MGGAC run on MoSbF6 (R-3) finished: hole mass (harmonic mean over directions) = 2.894 m_e, largest spin moment on one atom = 2.616 μB
DFT-LDA run on C20H19NO4 (P-1) (remark: doubtful) finished: hole mass (harmonic mean over directions) = 4.540 m_e
r²SCAN+rVV10 run on BaSrAgSb (F-43m) finished: hole mass (harmonic mean over directions) = 0.186 m_e, median energy of the optical transitions = 1.092 eV
DFT (PBEsol) run on Mg2Cd4Se4TeS (Cm) finished: hole mass (harmonic mean over directions) = 0.287 m_e